Formula & Symmetry & Case & measured & Method & Remark & Result \\
\hline
BiP$_{2}$ & P2$_{1}$/m & - & - & PBE+D3(BJ) & - & mass density 6.990 g cm⁻³; average nearest-neighbor distance 2.370 Å; a-axis lattice constant 4.230 Å; b-axis length 4.385 Å; c 7.151 Å; conventional unit-cell parameter β 103.9 degrees \\
Li$_{2}$AsPS$_{6}$ & Cm & - & - & PBE & doubtful & hole effective mass m$_{h}$* harmonically averaged over directions 1.147 m_e \\
AuCu$_{3}$Sn$_{4}$ & P$\bar{3}$m1 & shear strain of +1.2% between the [11$\bar{2}$0] and [1$\bar{1}$00] directions & - & LDA & - & electronic DOS in a window of about ±0.2 eV centered on the Fermi energy 0.353 states/eV per atom \\
VNbO$_{4}$ & Pmma & +3% strain applied along the [010] axis & - & MACE-MPA-0 (machine-learned potential) & - & E$_{strain}$ 6.599 meV atom⁻¹; axial stress under uniaxial loading (tensile positive) 3.772 GPa \\
Ru & Fm-3m & - & - & r²SCAN+rVV10 & - & electronic DOS in a window of about ±0.2 eV centered on the Fermi energy 1.030 states/eV per atom; average v$_{F}$ 7.145 10⁵ m/s \\
Pb$_{2}$YNbO$_{6}$ & Fm$\bar{3}$m & - & - & r²SCAN0 & - & theoretical minimum direct energy gap 4.663 eV \\
zinc-blende InP & F-43m & - & band gap = 1.41 eV & GW (G₀W₀@PBE) & - & theoretical minimum direct energy gap 1.206 eV \\
InGaScAlO$_{6}$ & Cm & - & - & r2SCAN & - & CBM effective mass 0.36 m_e \\
ScPd4AuZn2 & R-3m & - & - & r2SCAN & - & electronic DOS in a window of about ±0.2 eV centered on the Fermi energy 0.436 states/eV per atom \\
VOS & Pmn2$_{1}$ & - & - & MACE-MPA-0 (machine-learned potential) & doubtful: it relaxed to a cell whose proportions differ from the given one's by over 8% & K$_{0}$ 72 GPa \\
AuCu5I6 & P3m1 & -2% biaxial strain in the (11-20) plane & - & PBEsol & - & ⟨σ$_{∥}$⟩ (tension positive) -1.294 GPa \\
NdV$_{4}$Si$_{12}$ & Im$\bar{3}$ & - & - & PBE & - & a-axis lattice constant 8.485 Å \\
Hf6Co16Ge7 & Fm-3m & - & - & PBE & - & largest atomic spin magnetic moment 0.000 μ_B \\
Ba$_{2}$La$_{3}$Ni$_{3}$Si$_{4}$ & P$\bar{6}$2m & - & - & PBE & - & largest atomic spin magnetic moment 0.000 μ_B \\
NiTi2S4 & C2/m & - & - & PBE & - & enthalpy of formation -1.15 eV per atom \\
PbHgSSe & P3m1 & - & - & LDA & - & average volume per atom 31.1 Å³ per atom \\